Calculated properties

Compound; System; Functional; Remark; Calculated bandgap of the undoped material [eV]
4H-SiC (P63mc) doped with germanium to 1.3×10²¹ cm⁻³ (2.78% of the carbon sites); charge-neutral periodic doping, quasicubic site bonded to 4 silicon atoms, cell fixed to the undoped r2SCAN lattice, dopant site symmetry 3m, no spin-orbit interaction; HSE06 on r²SCAN geometries; not checked against measurements; 3.137
4H-SiC (P63mc) doped with tin to 3.0×10²¹ cm⁻³ (6.25% of the carbon sites); periodic supercell, dopant charge state q = 0, h site next to 4 Si, undoped r2SCAN cell parameters, site point group 3m, SOC not included; TASK on r²SCAN geometries; not checked against measurements; 2.955